DFT results

| Crystal | Symmetry | Functional | Remark | E_form [eV per atom] | experimental value |
|---|---|---|---|---|---|
| InBNP | R3m | WC | - | -0.21 | - |
| monoclinic BaCd4In4Sr3 | Pm, no. 6 | PET-OMat-S (machine-learned potential) | - | -0.42 | - |
| hexagonal Ni2PtZn3Zr3 | P-62m, no. 189 | LDA | - | -0.58 | - |
| Ba2NCl | R-3m | PBEsol | - | -1.44 | - |
| rhombohedral Bi2Se6Sr3 | R-3m, no. 166 | r2SCAN+D3(BJ)-ATM | - | -1.48 | - |
| In5As2Sb3 | R3m | rMS-RPBEl | doubtful: it includes the strain energy of another functional's geometry | -0.14 | - |
| rhombohedral S2Sb2SnTe2 | R3m, no. 160 | vdW-DF-cx | doubtful: it includes the strain energy of another functional's geometry | -0.28 | - |
| tetragonal Ca4Mg | I4/m, no. 87 | TM | - | -0.01 | - |
| rhombohedral AgCl6NaPbSn | R3, no. 146 | r2SCAN | - | -1.29 | - |
| rhombohedral C2MoSi | R3m, no. 160 | RPA@r2SCAN | - | 0.32 | - |
| trigonal Be3HgS2Te2 | P3m1, no. 156 | r2SCAN+SOC | - | -0.54 | - |
| Ca2CrSbO6 | C2/m | HSE06 | - | -2.40 | - |
| orthorhombic SSeSn | I2_12_12_1, no. 24 | r2SCAN | - | -0.41 | - |
| rhombohedral CdHg3S5Zn | R3m, no. 160 | PET-OMat-S (machine-learned potential) | - | -0.34 | - |
| cubic Mo5Ta3 | Im-3m, no. 229 | LDA | - | -0.16 | - |
| rhombohedral C4MoTi4V3 | R3m, no. 160 | r2SCAN+SOC | - | -0.57 | - |
| monoclinic InSc3Te6Tl2 | C2/m, no. 12 | LDA | - | -0.88 | - |
| monoclinic C3PbSi3Sn | Pm, no. 6 | r2SCAN | - | 0.56 | - |
| monoclinic Al2Ga2O8Ti | C2/m, no. 12 | r2SCAN+rVV10 | - | -2.87 | - |
| Tl2SrPbBr6 | R3 | BEEF-vdW | - | -1.49 | - |
| rhombohedral CsNO3 (cesium nitrate) | R3m, no. 160 | LDA | doubtful: it includes the strain energy of another functional's geometry | -1.31 | CsNO3 (P31): formation enthalpy -506 kJ/mol (298 K) |
| tetragonal Co2LaN2Sr | P-4m2, no. 115 | PBEsol | - | -0.74 | - |
| Al4N3Sb | Pmm2 | r2SCAN | - | -0.89 | - |
| tetragonal Co3Ge4IrLa4 | I-42m, no. 121 | PET-OMat-S (machine-learned potential) | - | -0.65 | - |